Simulation summary

- BaPtZn₃ [Imma], Pt 4f core level, reference: platinum, in space group 225: DFT-r2SCAN binding energy relative to the Fermi level 71.91 eV, core-level shift 0.84 eV, initial-state component of the XPS chemical shift 0.23 eV, final-state contribution to the core-level shift 0.61 eV